Relaxed structures from a DFT study of these cases:
- an O vacancy with added H near the interface of amorphous HfO2 on amorphous SiO2
- an O vacancy near the interface of amorphous HfO2 on amorphous SiO2

They can include metastable forms and reference structures, such as a clean host or a free molecule. Learned potentials proposed many of the starting structures, and made any amorphous part.

A periodic cell (HHf40O149Si35, charge +3), relaxed in HSE06:
225
Lattice="11 0 0 0 11 0 0 0 24.3671" pbc="T T T"
O 7.005 3.642 0.116
Si 7.987 2.35 0.215
Hf 8.012 7.34 0.172
Hf 3.353 10.779 0.203
O 1.21 3.289 0.588
Hf 4.354 7.58 0.849
O 0.965 8.666 0.852
O 7.03 1.25 1.01
O 9.298 2.76 1.135
Hf 10.55 4.583 1.137
O 6.242 8.047 1.27
O 1.698 0.334 1.357
O 8.713 5.777 1.495
O 8.962 8.657 1.501
Hf 7.225 10.052 1.511
Hf 10.87 10.507 1.543
O 4.047 0.935 1.844
O 3.546 9.323 1.8
Hf 2.372 2.192 2.016
O 8.976 0.093 2.075
O 0.653 5.794 2.311
O 3.399 6.709 2.419
O 4.155 3.402 2.551
Hf 5.671 1.953 2.711
O 7.34 3.062 3.02
Hf 1.498 7.632 3.034
O 5.787 10.817 2.971
O 0.031 1.159 3.102
O 0.147 9.196 3.12
Hf 9.162 1.862 3.164
Hf 7.908 4.999 3.22
O 9.782 4.108 3.261
O 1.411 3.344 3.443
O 7.473 9.217 3.43
Hf 3.692 10.453 3.431
Hf 9.266 8.417 3.494
Hf 4.034 5.169 3.618
O 5.985 5.602 3.607
O 2.544 1.019 3.849
Hf 0.381 4.895 4.327
O 10.875 7.065 4.334
O 2.762 8.691 4.319
O 8.316 6.751 4.359
O 8.123 0.624 4.461
O 2.167 5.873 4.59
O 5.424 1.672 4.687
Hf 1.062 1.792 4.935
Hf 6.544 10.231 4.912
O 9.929 2.33 5.218
O 3.99 3.941 5.333
O 4.526 10.271 5.266
O 7.595 4.518 5.455
O 4.42 6.372 5.471
O 6.029 8.281 5.516
O 9.32 9.159 5.497
Hf 6.507 6.32 5.642
O 1.344 3.683 5.963
O 10.208 5.233 6.028
Hf 3.985 8.42 6.008
O 0.206 0.229 6.094
Hf 9.821 7.235 6.135
Hf 9.116 0.384 6.181
Hf 4.471 2.248 6.322
O 2.518 1.586 6.509
Hf 2.822 5.212 6.472
Hf 8.989 3.64 6.598
O 7.157 10.761 6.767
O 8.031 6.859 7.008
O 0.388 7.962 7.145
O 8.247 1.897 7.166
O 2.489 9.633 7.207
O 3.198 7.022 7.453
O 5.867 2.992 7.645
Hf 0.522 9.943 7.63
O 3.414 3.715 7.907
O 4.896 8.982 7.925
O 4.68 0.765 7.966
Hf 1.645 2.679 7.994
O 10.736 3.082 7.955
O 1.281 5.365 7.98
O 5.785 5.894 7.985
O 9.699 10.68 8.207
Hf 6.711 1.098 8.328
O 8.693 4.359 8.551
Hf 3.587 10.277 8.725
Hf 1.652 7.281 8.758
O 1.656 0.579 8.866
Hf 7.738 6.174 8.862
Hf 10.729 4.701 9.236
O 9.761 6.556 9.247
Hf 4.829 7.422 9.217
Hf 5.022 4.092 9.26
O 0.482 8.862 9.49
O 6.985 10.517 9.614
H 1.119 0.598 9.706
O 8.254 1.749 9.671
O 3.063 8.469 9.653
O 6.87 7.688 9.765
O 3.75 5.815 9.886
Hf 9.202 0.043 10.129
O 5.728 2.271 10.12
O 1.383 3.471 10.066
O 6.703 4.848 10.2
O 1.014 6.189 10.444
Hf 7.964 3.36 10.709
O 10.845 0.88 10.768
O 9.028 9.128 10.815
O 9.913 3.799 10.92
Hf 10.451 7.694 10.916
O 4.029 10.761 10.977
O 3.899 3.663 11.086
O 5.038 8.377 11.108
Hf 7.011 9.247 11.125
Hf 2.55 5.123 11.488
Hf 4.375 1.769 11.587
Hf 0.37 2.557 11.695
O 7.817 0.056 11.996
O 9.089 6.562 11.95
Si 4.215 9.454 11.992
O 2.379 1.697 12.262
O 7.885 2.621 12.488
O 0.514 7.861 12.536
O 1.06 4.267 12.851
O 3.009 9.015 12.914
Si 7.278 1.22 13.015
O 5.653 1.465 12.954
O 3.426 6.016 12.986
O 7.385 8.17 12.998
O 5.515 9.779 13.002
Si 8.531 7.029 13.374
O 0.262 1.92 13.574
Si 1.76 1.379 13.788
Si 0.215 7.538 14.086
Si 6.225 8.707 14.063
O 1.673 10.831 14.097
O 9.628 4.173 14.199
O 7.761 5.922 14.237
Si 0.237 4.476 14.332
Si 4.308 6.131 14.339
O 5.292 7.444 14.267
O 9.62 7.801 14.287
Si 2.352 9.421 14.365
O 7.708 0.872 14.514
O 5.083 4.715 14.521
O 0.513 6.041 14.538
O 2.767 2.102 14.793
O 1.202 8.47 14.932
Si 8.433 4.755 15.159
O 7.037 9.44 15.226
O 3.521 9.491 15.465
O 0.673 3.774 15.705
O 7.208 3.818 15.68
O 3.508 6.384 15.723
Si 7.745 10.852 15.752
Si 5.595 3.963 15.888
O 4.907 2.515 16.12
Si 3.375 2.036 16.308
O 9.19 5.378 16.431
O 9.244 10.822 16.362
O 3.122 0.575 16.909
O 0.311 1.417 16.855
O 6.821 0.326 16.97
Si 3.417 10.006 17.015
Si 0.872 2.943 17.08
O 5.073 4.853 17.146
Si 4.235 6.25 17.181
O 2.482 2.98 17.268
O 5.362 7.381 17.414
Si 10.052 0.635 17.529
O 4.804 9.88 17.737
O 2.422 9.085 17.884
Si 8.966 5.712 17.996
O 7.667 6.592 18.164
Si 6.218 10.429 18.159
O 9.173 1.793 18.278
O 3.128 6.514 18.323
O 0.145 3.49 18.423
O 10.232 6.531 18.544
O 7.073 9.09 18.479
Si 6.497 7.574 18.556
O 10.483 10.611 18.704
O 8.708 4.342 18.799
Si 2.631 7.917 19.008
Si 9.695 3.111 19.082
O 6.056 0.336 19.456
O 1.245 7.663 19.732
Si 10.719 7.241 19.9
O 5.955 7.189 20.036
O 3.675 8.394 20.168
Si 9.932 10.192 20.174
O 9.886 8.585 20.258
O 8.461 10.783 20.44
Si 7.062 0.531 20.68
O 9.691 2.896 20.706
O 7.229 2.112 20.86
O 10.561 6.186 21.129
Si 4.752 7.564 21.054
O 10.895 10.83 21.316
Si 8.384 2.875 21.674
O 3.982 6.266 21.652
O 6.361 10.931 21.993
O 7.827 4.334 22.088
O 5.419 8.465 22.259
O 0.971 1.836 22.678
O 2.578 4.112 22.748
O 5.194 4.203 22.679
Si 10.638 6.571 22.692
Si 0.393 0.307 22.756
Si 3.873 5.138 22.825
O 0.962 7.544 22.796
Si 6.159 9.713 22.987
O 8.572 2.052 23.09
O 1.689 10.265 23.137
Si 6.666 4.602 23.197
O 9.365 7.4 23.162
Si 1.959 2.825 23.512
O 10.745 5.311 23.718
O 6.713 6.12 23.682
Si 1.594 8.659 23.721
O 3.207 8.611 23.85
O 7.501 9.322 23.819
O 10.444 0.007 24.004
O 3.101 1.858 24.157
O 3.892 5.915 24.238
O 5.285 10.296 24.248

A periodic cell (HHf40O149Si35, charge +3), relaxed in HSE06:
225
Lattice="11 0 0 0 11 0 0 0 24.3671" pbc="T T T"
O 7.002 3.656 0.113
Si 7.98 2.362 0.216
Hf 8.005 7.349 0.162
Hf 3.343 10.788 0.208
O 1.207 3.303 0.576
O 0.954 8.69 0.844
Hf 4.341 7.588 0.853
O 7.019 1.264 1.008
O 9.292 2.772 1.135
Hf 10.557 4.593 1.147
O 6.23 8.049 1.257
O 1.686 0.358 1.35
O 8.705 5.79 1.491
O 8.951 8.667 1.489
Hf 7.215 10.06 1.502
Hf 10.863 10.519 1.543
O 4.045 0.945 1.839
O 3.533 9.337 1.807
Hf 2.377 2.214 2.005
O 8.963 0.102 2.064
O 0.643 5.824 2.313
O 3.396 6.717 2.425
O 4.151 3.416 2.556
Hf 5.666 1.963 2.703
O 7.332 3.074 3.017
Hf 1.496 7.647 3.049
O 5.781 10.824 2.971
O 0.01 1.153 3.115
O 0.132 9.2 3.114
Hf 9.15 1.868 3.156
Hf 7.902 5.011 3.209
O 9.773 4.125 3.266
O 1.385 3.363 3.403
O 7.457 9.209 3.409
Hf 3.685 10.47 3.438
Hf 9.252 8.41 3.479
Hf 4.025 5.184 3.634
O 5.979 5.604 3.618
O 2.533 1.04 3.835
Hf 0.374 4.92 4.334
O 2.759 8.707 4.323
O 8.309 6.748 4.356
O 10.874 7.088 4.355
O 8.108 0.629 4.453
O 2.164 5.897 4.597
O 5.416 1.681 4.676
Hf 1.053 1.835 4.922
Hf 6.544 10.217 4.903
O 9.912 2.333 5.208
O 3.976 3.939 5.348
O 4.529 10.272 5.269
O 7.587 4.51 5.466
O 4.416 6.364 5.484
O 6.029 8.276 5.516
O 9.272 9.179 5.466
Hf 6.502 6.317 5.647
O 1.317 3.724 5.902
O 10.191 5.26 6.04
Hf 3.98 8.415 6.015
O 0.204 0.271 6.131
Hf 9.819 7.277 6.146
Hf 9.111 0.384 6.163
Hf 4.471 2.247 6.308
O 2.525 1.606 6.461
Hf 2.785 5.183 6.491
Hf 8.994 3.647 6.576
O 7.144 10.773 6.763
O 8.03 6.869 7.016
O 8.256 1.899 7.169
O 0.343 8.044 7.175
O 2.487 9.567 7.204
O 3.213 7.005 7.475
O 5.868 2.987 7.644
Hf 0.565 10.047 7.693
O 3.374 3.674 7.946
O 4.892 8.991 7.92
O 4.676 0.771 7.98
O 10.819 3.037 7.976
O 1.245 5.446 7.955
O 5.79 5.876 7.986
Hf 1.685 2.488 8.091
O 9.67 10.668 8.204
Hf 6.713 1.099 8.314
O 8.73 4.344 8.537
Hf 1.628 7.34 8.722
Hf 3.547 10.299 8.732
O 1.717 0.522 8.839
Hf 7.75 6.159 8.861
Hf 5.031 4.085 9.248
Hf 10.771 4.694 9.203
Hf 4.826 7.43 9.187
O 9.764 6.54 9.268
O 0.459 8.896 9.54
O 7.05 10.494 9.607
O 8.286 1.727 9.672
O 3.061 8.477 9.66
O 6.869 7.675 9.761
O 3.789 5.804 9.898
O 5.758 2.26 10.127
O 1.401 3.493 10.117
Hf 9.136 10.969 10.091
H 0.669 0.562 10.221
O 6.722 4.829 10.191
O 1.039 6.207 10.427
Hf 7.973 3.341 10.698
O 10.894 0.841 10.77
O 9.012 9.089 10.839
O 9.919 3.794 10.914
Hf 10.463 7.668 10.927
O 4.041 10.755 10.992
O 3.916 3.652 11.078
O 5.034 8.359 11.104
Hf 6.994 9.209 11.141
Hf 2.588 5.141 11.446
Hf 4.387 1.764 11.585
Hf 0.377 2.654 11.76
O 7.808 0.028 12
O 9.098 6.541 11.975
Si 4.209 9.435 11.989
O 2.375 1.721 12.262
O 7.92 2.591 12.478
O 0.516 7.839 12.557
O 1.041 4.278 12.888
O 3.01 8.979 12.912
Si 7.286 1.204 13.013
O 5.664 1.467 12.955
O 3.43 6 12.985
O 7.378 8.152 13.004
O 5.509 9.758 13.003
Si 8.531 7.018 13.388
O 0.255 1.885 13.574
Si 1.766 1.37 13.783
Si 0.208 7.544 14.109
Si 6.218 8.692 14.071
O 1.706 10.82 14.068
O 9.629 4.173 14.218
O 7.757 5.917 14.257
Si 4.306 6.113 14.342
O 5.291 7.426 14.275
O 9.612 7.802 14.303
Si 0.23 4.497 14.378
Si 2.361 9.405 14.36
O 7.714 0.86 14.514
O 5.082 4.698 14.525
O 0.51 6.055 14.59
O 2.755 2.104 14.798
O 1.193 8.487 14.944
Si 8.426 4.748 15.177
O 7.034 9.429 15.228
O 3.532 9.473 15.459
O 0.671 3.766 15.727
O 7.205 3.805 15.69
O 3.501 6.366 15.724
Si 7.744 10.842 15.754
Si 5.59 3.95 15.895
O 4.902 2.5 16.124
Si 3.369 2.024 16.311
O 9.188 5.367 16.446
O 9.242 10.814 16.366
O 3.112 0.557 16.893
O 0.308 1.407 16.864
O 6.817 0.32 16.966
Si 3.416 9.991 17.009
Si 0.872 2.928 17.1
O 5.067 4.841 17.15
Si 4.228 6.237 17.183
O 2.482 2.962 17.282
O 5.353 7.372 17.415
Si 10.046 0.626 17.536
O 4.8 9.876 17.737
O 2.418 9.069 17.872
Si 8.959 5.706 18.009
O 7.653 6.578 18.165
Si 6.215 10.423 18.158
O 9.169 1.788 18.282
O 3.119 6.502 18.323
O 0.145 3.478 18.44
O 7.069 9.082 18.472
O 10.221 6.53 18.553
Si 6.489 7.568 18.556
O 10.474 10.602 18.71
O 8.706 4.334 18.811
Si 2.625 7.908 19.004
Si 9.692 3.102 19.092
O 6.052 0.333 19.452
O 1.239 7.66 19.729
Si 10.714 7.239 19.909
O 5.95 7.191 20.037
O 3.67 8.394 20.158
Si 9.923 10.189 20.182
O 9.882 8.582 20.269
O 8.449 10.774 20.443
Si 7.053 0.531 20.679
O 9.689 2.886 20.714
O 7.226 2.112 20.853
O 10.562 6.183 21.135
Si 4.744 7.569 21.052
O 10.885 10.837 21.317
O 3.975 6.273 21.649
Si 8.376 2.873 21.676
O 6.344 10.94 21.991
O 7.82 4.334 22.08
O 5.407 8.476 22.253
O 0.968 1.846 22.669
O 2.573 4.122 22.739
O 5.188 4.21 22.676
Si 10.637 6.579 22.697
Si 0.389 0.318 22.755
Si 3.869 5.146 22.823
O 0.959 7.555 22.793
Si 6.145 9.722 22.985
O 8.559 2.054 23.092
O 1.685 10.278 23.128
Si 6.662 4.61 23.189
O 9.361 7.411 23.154
Si 1.955 2.835 23.504
O 10.742 5.325 23.728
O 6.711 6.129 23.663
Si 1.586 8.674 23.717
O 7.491 9.33 23.81
O 3.199 8.622 23.852
O 10.439 0.02 24.002
O 3.098 1.871 24.151
O 3.888 5.925 24.235
O 5.277 10.304 24.249

A periodic cell (HHf40O149Si35, charge +2, net moment 1 μB), relaxed in HSE06:
225
Lattice="11 0 0 0 11 0 0 0 24.3671" pbc="T T T"
O 7.008 3.682 0.104
Si 7.971 2.375 0.216
Hf 8.009 7.373 0.154
Hf 3.329 10.804 0.217
O 1.209 3.312 0.558
O 0.918 8.752 0.781
Hf 4.332 7.622 0.854
O 6.999 1.28 0.991
O 9.291 2.782 1.118
Hf 10.564 4.604 1.136
O 6.229 8.061 1.244
O 1.678 0.377 1.348
O 8.699 5.806 1.465
O 8.949 8.687 1.478
Hf 7.213 10.081 1.505
Hf 10.858 10.53 1.527
O 3.516 9.356 1.818
O 4.029 0.956 1.851
O 8.957 0.129 2.034
Hf 2.355 2.227 2.023
O 0.63 5.859 2.275
O 3.394 6.74 2.412
O 4.141 3.431 2.542
Hf 5.656 1.98 2.703
O 7.327 3.083 2.993
O 5.783 10.839 2.966
O 0.015 1.167 3.112
Hf 9.168 1.881 3.148
Hf 1.521 7.65 3.091
O 0.14 9.198 3.087
O 9.756 4.138 3.244
Hf 7.884 5.026 3.176
O 1.355 3.388 3.349
O 7.466 9.221 3.399
Hf 9.261 8.407 3.471
Hf 3.675 10.499 3.458
Hf 4.014 5.199 3.631
O 5.967 5.619 3.595
O 2.537 1.084 3.884
Hf 0.364 4.952 4.295
O 8.303 6.744 4.33
O 2.759 8.74 4.337
O 8.127 0.639 4.44
O 10.867 7.104 4.352
O 2.155 5.964 4.547
O 5.413 1.701 4.669
Hf 6.557 10.225 4.899
Hf 1.058 1.895 4.993
O 9.929 2.345 5.207
O 3.936 3.941 5.314
O 4.546 10.283 5.263
O 7.549 4.502 5.43
O 9.281 9.169 5.446
O 4.413 6.37 5.472
O 6.041 8.283 5.508
Hf 6.49 6.328 5.642
O 1.285 3.83 5.779
O 10.163 5.263 6.004
Hf 3.988 8.426 6.037
O 0.226 0.245 6.084
Hf 9.141 0.385 6.149
Hf 9.824 7.279 6.149
Hf 4.463 2.264 6.306
Hf 8.957 3.672 6.517
Hf 2.74 5.176 6.484
O 2.491 1.685 6.558
O 7.191 10.761 6.745
O 8.036 6.857 7.002
O 8.285 1.903 7.149
O 0.361 8.026 7.162
O 2.527 9.57 7.199
O 3.21 7.001 7.461
O 5.877 2.986 7.606
Hf 0.595 10.028 7.653
O 4.734 0.727 7.877
O 3.394 3.733 7.921
O 1.227 5.471 7.948
O 4.913 8.978 7.921
O 5.803 5.871 7.962
O 0.054 2.948 8.098
O 9.693 10.644 8.17
Hf 6.74 1.102 8.286
Hf 1.893 2.344 8.399
O 8.796 4.321 8.463
Hf 1.643 7.338 8.738
Hf 3.578 10.322 8.771
O 1.695 0.351 8.879
Hf 7.782 6.135 8.855
Hf 5.038 4.082 9.226
Hf 10.819 4.639 9.202
Hf 4.843 7.417 9.173
O 9.77 6.499 9.285
O 0.444 8.864 9.536
O 8.348 1.694 9.642
O 7.061 10.489 9.588
O 6.893 7.668 9.728
O 3.084 8.471 9.654
O 3.781 5.807 9.886
O 5.876 2.31 10.1
Hf 9.164 10.936 10.058
O 6.759 4.833 10.155
O 1.43 3.566 10.273
H 0.675 0.438 10.417
O 1.057 6.216 10.438
Hf 7.918 3.276 10.69
O 10.881 0.833 10.835
O 9.012 9.058 10.824
O 9.881 3.759 10.908
Hf 10.468 7.637 10.924
O 4.033 10.663 10.99
O 4.005 3.712 11.123
O 5.061 8.292 11.12
Hf 7.003 9.194 11.12
Hf 4.292 1.761 11.424
Hf 2.604 5.134 11.444
Hf 0.327 2.68 11.829
O 9.116 6.516 11.999
Si 4.22 9.37 11.992
O 7.822 10.989 11.986
O 2.356 1.754 12.265
O 7.877 2.559 12.482
O 0.505 7.838 12.571
O 5.605 1.373 12.789
O 1.015 4.284 12.95
O 3.026 8.902 12.925
Si 7.212 1.159 12.957
O 3.419 5.986 13.017
O 7.377 8.127 12.998
O 5.505 9.717 13.014
Si 8.534 7.007 13.396
O 0.26 1.859 13.627
Si 1.786 1.375 13.786
O 1.789 10.817 14.031
Si 0.192 7.56 14.121
Si 6.221 8.66 14.069
O 9.629 4.153 14.261
O 7.761 5.906 14.273
O 5.303 7.392 14.304
O 9.596 7.814 14.316
Si 0.224 4.517 14.424
Si 4.301 6.094 14.36
Si 2.38 9.382 14.351
O 7.596 0.841 14.484
O 5.078 4.681 14.556
O 0.482 6.078 14.639
O 2.745 2.119 14.822
O 1.176 8.517 14.948
Si 8.419 4.739 15.197
O 7.031 9.398 15.235
O 3.537 9.435 15.47
O 7.201 3.799 15.725
O 3.497 6.351 15.746
Si 7.698 10.84 15.727
O 0.677 3.797 15.778
Si 5.586 3.937 15.922
O 4.899 2.487 16.157
Si 3.364 2.011 16.324
O 9.204 10.857 16.33
O 9.178 5.368 16.466
O 3.103 0.535 16.883
O 0.29 1.413 16.867
O 6.781 0.306 16.955
Si 3.407 9.97 17.008
Si 0.872 2.924 17.123
O 5.063 4.83 17.18
Si 4.226 6.228 17.2
O 2.481 2.933 17.316
O 5.352 7.363 17.426
Si 10.009 0.644 17.515
O 4.778 9.861 17.766
O 2.402 9.057 17.874
Si 8.958 5.715 18.024
O 7.653 6.583 18.191
Si 6.197 10.419 18.158
O 9.145 1.808 18.271
O 3.121 6.498 18.345
O 0.149 3.464 18.47
O 7.061 9.086 18.477
O 10.222 6.548 18.552
Si 6.483 7.572 18.567
O 10.423 10.608 18.686
O 8.716 4.349 18.839
Si 2.62 7.907 19.013
Si 9.687 3.102 19.103
O 6.042 0.34 19.445
O 1.236 7.664 19.741
Si 10.708 7.253 19.912
O 5.944 7.203 20.049
O 3.664 8.407 20.162
Si 9.906 10.207 20.173
O 9.88 8.6 20.267
O 8.43 10.779 20.455
Si 7.034 0.54 20.68
O 9.681 2.868 20.72
O 7.211 2.121 20.844
O 10.546 6.195 21.132
Si 4.737 7.585 21.06
O 10.879 10.869 21.289
O 3.967 6.287 21.648
Si 8.364 2.872 21.675
O 6.314 10.958 21.989
O 7.823 4.34 22.065
O 5.397 8.493 22.257
O 0.978 1.874 22.638
Si 0.396 0.347 22.729
O 2.584 4.138 22.739
O 5.195 4.231 22.667
Si 10.642 6.599 22.693
Si 3.875 5.164 22.827
O 0.972 7.569 22.761
Si 6.133 9.741 22.992
O 8.536 2.053 23.087
O 1.695 10.308 23.081
Si 6.67 4.631 23.178
O 9.376 7.443 23.154
Si 1.965 2.844 23.496
O 6.729 6.154 23.629
O 10.747 5.339 23.713
Si 1.578 8.709 23.679
O 3.189 8.648 23.846
O 7.487 9.355 23.799
O 10.452 0.058 23.979
O 3.104 1.872 24.132
O 3.904 5.949 24.232
O 5.266 10.312 24.258

A periodic cell (HHf40O149Si35, charge +1), relaxed in HSE06:
225
Lattice="11 0 0 0 11 0 0 0 24.3671" pbc="T T T"
O 7.031 3.656 0.082
Si 7.993 2.349 0.204
Hf 8.032 7.346 0.157
Hf 3.352 10.784 0.211
O 1.233 3.287 0.548
O 0.926 8.745 0.748
Hf 4.346 7.601 0.854
O 7.021 1.253 0.969
O 9.312 2.756 1.103
Hf 10.581 4.579 1.133
O 6.246 8.031 1.227
O 1.695 0.355 1.317
O 8.716 5.778 1.462
O 8.972 8.663 1.468
Hf 7.237 10.061 1.501
Hf 10.877 10.506 1.514
O 4.046 0.93 1.846
O 3.541 9.336 1.809
O 8.976 0.103 2.023
Hf 2.364 2.194 2.027
O 0.649 5.832 2.262
O 3.413 6.714 2.405
O 4.155 3.403 2.533
Hf 5.671 1.957 2.708
O 7.351 3.05 2.983
O 5.814 10.818 2.959
O 0.042 1.153 3.072
Hf 9.19 1.853 3.148
Hf 1.547 7.619 3.11
O 0.165 9.169 3.069
O 9.78 4.107 3.229
Hf 7.905 4.998 3.191
O 1.383 3.367 3.343
O 7.485 9.185 3.382
Hf 9.286 8.378 3.468
Hf 3.704 10.471 3.459
Hf 4.03 5.169 3.635
O 5.985 5.577 3.594
O 2.545 1.043 3.872
Hf 0.383 4.925 4.29
O 8.327 6.716 4.319
O 10.886 7.079 4.341
O 2.783 8.72 4.328
O 8.156 0.604 4.432
O 2.17 5.947 4.539
O 5.41 1.685 4.661
Hf 6.593 10.178 4.899
Hf 1.078 1.866 4.997
O 9.956 2.318 5.194
O 4.583 10.243 5.249
O 3.945 3.918 5.305
O 7.59 4.474 5.425
O 9.296 9.138 5.43
O 4.43 6.341 5.464
O 6.073 8.241 5.503
Hf 6.505 6.288 5.66
O 1.297 3.812 5.764
O 10.182 5.241 5.989
Hf 4.01 8.396 6.046
O 0.245 0.208 6.055
Hf 9.845 7.25 6.148
Hf 9.165 0.357 6.16
Hf 4.47 2.243 6.318
O 2.496 1.683 6.543
Hf 8.997 3.639 6.532
Hf 2.754 5.142 6.494
O 7.226 10.714 6.738
O 8.056 6.835 6.995
O 8.28 1.882 7.117
O 0.383 7.987 7.143
O 2.545 9.514 7.182
O 3.24 6.962 7.458
O 5.875 2.97 7.611
Hf 0.599 10.001 7.657
O 4.757 0.678 7.811
O 3.397 3.699 7.92
O 1.24 5.451 7.93
O 5.824 5.855 7.944
O 4.924 8.948 7.906
O 0.038 2.945 8.052
O 9.724 10.659 8.171
Hf 6.746 1.064 8.279
Hf 1.871 2.3 8.415
O 8.801 4.303 8.462
Hf 1.671 7.311 8.728
O 1.716 0.312 8.778
Hf 3.581 10.317 8.751
Hf 7.793 6.121 8.851
Hf 5.043 4.066 9.239
Hf 10.832 4.623 9.2
Hf 4.854 7.402 9.182
O 9.781 6.485 9.267
O 0.467 8.819 9.504
H 3.399 1.725 9.639
O 8.313 1.688 9.608
O 3.106 8.463 9.645
O 6.982 10.488 9.584
O 6.907 7.653 9.716
O 3.791 5.789 9.881
Hf 9.254 -0.001 10.114
O 5.858 2.302 10.098
O 6.77 4.817 10.146
O 1.439 3.53 10.23
O 1.068 6.19 10.418
Hf 7.957 3.271 10.67
O 9.041 9.072 10.799
O 10.738 0.916 10.917
O 9.904 3.779 10.899
Hf 10.477 7.637 10.895
O 4.064 10.66 10.973
O 4.011 3.712 11.146
O 5.081 8.285 11.125
Hf 7.031 9.21 11.077
Hf 4.309 1.754 11.439
Hf 2.582 5.103 11.466
Hf 0.329 2.57 11.767
O 9.113 6.519 11.967
Si 4.241 9.376 11.98
O 7.826 10.998 11.969
O 2.386 1.731 12.284
O 7.88 2.57 12.469
O 0.531 7.799 12.541
O 5.622 1.378 12.818
Si 7.23 1.166 12.946
O 1.061 4.288 12.91
O 3.028 8.944 12.91
O 3.435 5.994 13.01
O 7.393 8.131 12.985
O 5.511 9.723 13.02
Si 8.547 7.007 13.368
O 0.299 1.926 13.659
Si 1.803 1.39 13.799
Si 6.241 8.663 14.05
Si 0.216 7.528 14.089
O 1.757 10.833 14.082
O 9.653 4.141 14.244
O 7.785 5.903 14.253
Si 4.321 6.097 14.346
O 5.325 7.394 14.304
O 9.621 7.802 14.286
Si 2.376 9.397 14.338
Si 0.261 4.482 14.372
O 7.638 0.841 14.471
O 5.096 4.682 14.55
O 0.493 6.05 14.621
O 2.793 2.108 14.829
O 1.194 8.491 14.919
Si 8.45 4.737 15.171
O 7.053 9.396 15.223
O 3.534 9.444 15.462
O 7.229 3.801 15.709
O 3.522 6.349 15.74
Si 7.729 10.834 15.707
O 0.706 3.794 15.758
Si 5.616 3.938 15.909
O 4.936 2.488 16.167
Si 3.401 2.012 16.329
O 9.237 10.842 16.315
O 9.196 5.369 16.449
O 6.822 0.298 16.947
O 3.147 0.541 16.912
O 0.323 1.406 16.856
Si 3.431 9.971 16.998
Si 0.899 2.923 17.098
O 5.093 4.827 17.172
Si 4.256 6.224 17.187
O 2.507 2.936 17.312
O 5.387 7.353 17.416
Si 10.042 0.632 17.494
O 4.815 9.839 17.732
O 2.43 9.061 17.878
Si 8.986 5.702 18.008
Si 6.227 10.404 18.138
O 7.687 6.574 18.2
O 9.173 1.793 18.253
O 3.155 6.497 18.336
O 0.172 3.456 18.45
O 10.253 6.529 18.542
O 7.091 9.074 18.472
Si 6.512 7.56 18.56
O 10.454 10.597 18.668
O 8.74 4.334 18.819
Si 2.648 7.902 19.006
Si 9.713 3.088 19.083
O 6.061 0.319 19.431
O 1.264 7.646 19.731
Si 10.735 7.236 19.902
O 5.965 7.189 20.039
O 3.687 8.398 20.16
O 9.909 8.587 20.249
Si 9.934 10.194 20.154
O 8.455 10.762 20.43
Si 7.057 0.516 20.663
O 9.703 2.85 20.7
O 7.234 2.097 20.828
O 10.565 6.181 21.123
Si 4.76 7.568 21.054
O 10.902 10.859 21.272
O 3.987 6.268 21.634
Si 8.388 2.849 21.659
O 7.844 4.317 22.043
O 6.344 10.928 21.972
O 5.422 8.472 22.249
O 1.002 1.858 22.625
O 5.219 4.214 22.648
Si 0.421 0.33 22.716
O 2.609 4.117 22.73
Si 10.663 6.58 22.688
O 0.995 7.549 22.741
Si 3.898 5.144 22.817
Si 6.159 9.718 22.985
O 8.56 2.032 23.07
O 9.396 7.423 23.147
O 1.721 10.29 23.053
Si 6.696 4.609 23.161
Si 1.992 2.821 23.491
O 6.759 6.132 23.608
O 10.768 5.319 23.704
Si 1.598 8.695 23.658
O 3.208 8.627 23.835
O 7.511 9.331 23.791
O 10.473 0.039 23.96
O 3.134 1.846 24.109
O 3.93 5.931 24.219
O 5.289 10.293 24.243
